Computed values

Within HISS+SOC, IrMo (space group No. 65) is found to have a density of states within about 0.2 eV of the Fermi level of 0.614 states/eV per atom and a mean Fermi velocity of 4.250 10⁵ m/s. AlAgRbF6 (space group No. 5) (keeping the RbAgGaF6 lattice) was studied in DFT-PBEsol (remark: doubtful: the average over energy may be far from the value at the Fermi level itself, and can even change the other way), where its density of states within about 0.2 eV of the Fermi level equals 0.657 states/eV per atom.